gas-phase formation of the bare Cr⁺ ion via e⁻ + Cr(PF₃) → Cr⁺ + PF₃ + 2e⁻ was studied in ωB97M-V//ωB97X-D3(BJ) (remark: not checked against measurements), where its thermochemical threshold at 0 K equals 6.75 eV.

Within harmonic transition-state theory on optB88-vdW//rev-vdW-DF2, the elementary step CHNH* + * → CNH* + H* on TaSi₂(10-12) with Si termination (remark: the same calculation in rev-vdW-DF2 missed its lab check on barriers; the surface itself rearranges) is found to have a 200 °C forward rate constant, log10(k/s⁻¹) of 3.0, a 300 °C forward rate constant, log10(k/s⁻¹) of 4.9, a 400 °C forward rate constant, log10(k/s⁻¹) of 6.2 and a log10 of the reverse rate constant in s⁻¹ at 300 °C, per site at unit coverages of 4.6.

Within r²SCAN, nitrogen substituting for oxygen in amorphous indium zinc oxide with In:Zn = 1:5 (charge 0, with N bonded to Zn at 1.93 Å, Zn at 1.94 Å, Zn at 1.95 Å, Zn at 1.97 Å) (remark: a learned potential made the glass) is found to have a net Bader charge of that nitrogen atom of -1.29 e.

atomic Al adsorbed on Ru(0001) was studied in rev-vdW-DF2, where its smallest bond length between Al of the adsorbate and Ru of the surface equals 2.48 Å.

cyclo[C(CH₂CH₃)CH₂CH₂CH₂CHCH]* + * → cyclo[C(CH₂CH₃)CH₂CH₂CHCHCH]* + H* over Mo(111) was studied in r2SCAN+rVV10//rev-vdW-DF2 (remark: the same calculation in rev-vdW-DF2 missed its lab check), where its activation barrier relative to the adsorbed reactant equals 0.24 eV.

an individual silver atom adsorbed on Si(111) whose outermost atoms are each terminated by one hydrogen atom was studied in transition-state theory on r2SCAN+rVV10 (remark: this method missed its lab check on barriers; may depend on the cell and k-mesh), where its rate constant k_hop(25 °C) per path, easiest direction equals 7.1e+10 s⁻¹.

the gas-phase dissociation SiF2ClI → SiF2I + Cl was studied in ωB97M-V//ωB97X-D3(BJ) (remark: not checked against measurements), where its bond dissociation energy at 0 K equals 4.84 eV.

Within transition-state theory on r2SCAN+rVV10, a lone S ad-atom on Cu(111) (remark: this method missed its lab check on barriers) is found to have a rate constant k_hop(25 °C) per path, easiest direction of 9.2e+09 s⁻¹, a rate constant k_hop(100 °C) per path, easiest direction of 3.2e+10 s⁻¹ and a rate constant k_hop(250 °C) per path, easiest direction of 1.3e+11 s⁻¹.